DFT results

crystal  case  method  remark  result
a-SiO2 with an OH site density of 4.1 sites/nm²  reaction O-[C4H12NSi]* + Ta(NMe2)5 → O-Ta(NMe2)4* + [C4H12NSi]NMe2 (Ta(NMe2)5 = pentakis(dimethylamido)tantalum) at a full inhibitor layer of bis(dimethylamino)dimethylsilane (bound by SiMe2(NMe2)2 + H* → SiC4H12N* + C2H7N; 2.1 per nm²), less one molecule per cell,, cell footprint 1.45 nm²  ωB97M-V//r2SCAN+rVV10  not checked against measurements; one patch of a glass that a learned potential made; the reference layer relaxed to a lower form; the slab has a lower form  final-state energy with products adsorbed, relative to reactants at infinite separation -0.23 eV; net reaction energy with reactants and products at infinite separation -0.18 eV
step in which adsorbed CH2CNC and adsorbed O react to give adsorbed CHCNC and adsorbed OH on Ru(10-15)  -  r2SCAN+rVV10//rev-vdW-DF2  not checked against measurements  surface reaction energy ΔE, each adsorbate in its own cell 0.27 eV